Compound & Space group & Case & Functional & Remark & Ionisation energy [eV] \\
\hline
SrTeO4 & Pbcn & (001) surface, 7.6 Å film & TASK & - & 6.77 \\
InCrO3 & R-3 & (0001) surface, 9.4 Å film & hybrid DFT (HSE06) & - & 5.72 \\
CaBiS2Br & C2/m & (100) surface, 13.2 Å film & rSCAN & - & 5.85 \\
Ag2S3(100) & Fdd2 & 12.0 Å film & DFT (r2SCAN) & - & 5.63 \\
Ga2S2Te(010) & Cc & 6.9 Å film & DFT (PBEsol) & - & 5.47 \\
CuWO4(001) & P2_1/c & 5.3 Å film & DFT (PBEsol) & not the ground state & 6.99 \\
AgBSe2 & - & isolated sheet & r2SCAN+D3(BJ) & - & 5.80 \\
vacancy-ordered double perovskite Cs2HfBr6(111) & - & 6.2 Å film & DFT (r2SCAN) & - & 6.62 \\
AgMnO4(010) & P2_1/c & 8.3 Å film & DFT (PBEsol) & - & 6.41 \\
AgZnGaSe3(010) & Cm & 4.0 Å film & DFT (PBEsol) & - & 5.50 \\
CsInBr3 & R-3 & (10-10) surface, 9.4 Å film & hybrid DFT (HSE06) & - & 5.90 \\
Sr2Zn3As2O2(100) & I4/mmm & 4.1 Å film & hybrid DFT (HSE06) & - & 3.58 \\
CsLiTlBi(11-20) & R3m & 7.3 Å film & hybrid DFT (HSE06) & - & 3.28 \\
LiTlZnSe2(010) & C2/m & 8.3 Å film & DFT (PBEsol) & - & 5.00 \\
ordered Ga0.4Al0.6P(100) & C2 & 17.3 Å film & hybrid DFT (HSE06) & - & 5.58 \\
NaCdAs(001) & Pnma & 4.0 Å film & DFT (r2SCAN) & - & 3.33 \\